TiMo3Se8 (P-6m2), neutral interstitial H atom (H(i)), 36-atom supercell; rVV10; density of electronic states g(E) within roughly 0.4 eV on either side of the Fermi level: 0.245 states/eV per atom
IrNi5 (Cm); r2SCAN meta-GGA; bulk elastic modulus: 233 GPa
Ba2AuSe (Cmcm); vdW-DF2; density of electronic states g(E) within roughly 0.4 eV on either side of the Fermi level: 0.607 states/eV per atom
EuIrAl4Si2 (P4/mmm), Zr-for-Eu substitution (Zr(Eu)), sublattice concentration 1/4; DFT (PBEsol); energy of substitution: 1.81 eV
Ni5Cu3In4 (P3m1); GAM; density of electronic states g(E) within roughly 0.4 eV on either side of the Fermi level: 0.560 states/eV per atom
Cu2TiTe3, I-for-Te substitution (I(Te)) (next to 3 Cu and 2 Ti) in a sheet, 5.56% I doping; r2SCAN-L; density of electronic states g(E) within roughly 0.4 eV on either side of the Fermi level: 0.413 states/eV per atom
Fe6Co4PtNi (P4mm), Ir substituting for Co (site 1 of 4), 25% Ir; DFT-LDA; density of electronic states g(E) within roughly 0.4 eV on either side of the Fermi level: 1.165 states/eV per atom; spin polarization ratio near the Fermi energy: -57.52 %; M_tot per cell: 24.08 Bohr magnetons; highest spin moment of any atom: 2.978 Bohr magnetons
BaPtZn (P6_3/mmc); r2SCAN meta-GGA; cell length a: 4.427 Å; c lattice constant: 18.44 Å
LaFeSi2 (Cmcm), (001) surface, 6.0 Å film; DFT (PBEsol); surface energy per unit area: 1.65 J m⁻²
ordered MnAs0.5Sb0.5 (P-6m2), Bi-for-Sb substitution (Bi(Sb)), 11.1% Bi doping; DFT (PBEsol); density of electronic states g(E) within roughly 0.4 eV on either side of the Fermi level: 0.748 states/eV per atom; spin polarization ratio near the Fermi energy: -28.37 %; M_tot per cell: 49.14 Bohr magnetons; highest spin moment of any atom: 2.816 Bohr magnetons
antiperovskite Co3CuN, neutral N vacancy (V(N)), 35-atom supercell; DFT (PBEsol); density of electronic states g(E) within roughly 0.4 eV on either side of the Fermi level: 1.162 states/eV per atom; spin polarization ratio near the Fermi energy: -53.39 %; M_tot per cell: 27.09 Bohr magnetons; highest spin moment of any atom: 1.457 Bohr magnetons
ordered SrTa0.5Nb0.5O3 (P4/mmm); DFT-LDA; density of electronic states g(E) within roughly 0.4 eV on either side of the Fermi level: 0.225 states/eV per atom
IrCo4Ni3 (P3m1), (11-20) slab, 5.1 Å thick film; r2SCAN meta-GGA; density of electronic states g(E) within roughly 0.2 eV on either side of the Fermi level: 0.904 states/eV per atom; spin polarization ratio near the Fermi energy: -66.23 %; highest spin moment of any atom: 2.124 Bohr magnetons
ilmenite-type calcium stannate, Ga-for-Sn substitution (Ga(Sn)), sublattice concentration 1/8; r2SCAN meta-GGA; cell length a: 5.477 Å; c lattice constant: 15.28 Å; ⟨d⟩ from the doped site to its 6 NNs: 2.028 Å; per-atom volume change ΔV/V0: -1.048 %
HfNb3O6 (R-3), Ta-for-Hf substitution (Ta(Hf)), sublattice concentration 1/4; DFT (PBEsol) (remark: doubtful: the moment doesn't fit the electron count, so bands are partly filled on this k-mesh); theoretical maximum gap around the Fermi energy: 0.773 eV; theoretical energy of the lowest unoccupied state relative to the highest occupied state: 0.000 eV
Ti4FeRh (P4/mmm), (110) slab, 6.4 Å thick film; DFT (PBEsol); density of electronic states g(E) within roughly 0.2 eV on either side of the Fermi level: 1.189 states/eV per atom
SrPd4Si2 (P4_2/mnm), neutral Sr vacancy (V(Sr)), 28-atom cell, chemical potentials of the pure elements; MACE-MPA-0 (machine-learned potential); ΔEf: 2.65 eV
VSiO3, (001)-oriented slab, thickness ≈ 10 Å, indices referred to the ordered cell, Se substituted for the outermost O; DFT (PBEsol); density of electronic states g(E) within roughly 0.2 eV on either side of the Fermi level: 0.332 states/eV per atom; spin polarization ratio near the Fermi energy: 99.98 %; highest spin moment of any atom: 2.186 Bohr magnetons
Y2Al3Si2 (C2/m), (100) slab, 19.8 Å thick film; r2SCAN meta-GGA; surface energy per unit area: 1.31 J m⁻²
Hf3IrAl3Si2 (P-62m); r2SCAN meta-GGA; atomic volume: 16.4 Å³ per atom
silver, substitutional Pb dopant (Pb(Ag)), sublattice concentration 1/27; HSE06 hybrid DFT (remark: doubtful); density of electronic states g(E) within roughly 0.4 eV on either side of the Fermi level: 0.246 states/eV per atom
Ba2CuF6 (Cmce); DSH (remark: doubtful); theoretical maximum gap around the Fermi energy: 9.621 eV
WNiAl2 (Fm-3m), Cu-for-Ni substitution (Cu(Ni)), sublattice concentration 1/8; TM (remark: doubtful: it includes the strain energy of another functional's geometry); energy of substitution: 0.61 eV
ZrPtSi2 (Cmcm), (001) slab, 9.8 Å thick film; HSE06 hybrid DFT; electron work function: 4.48 eV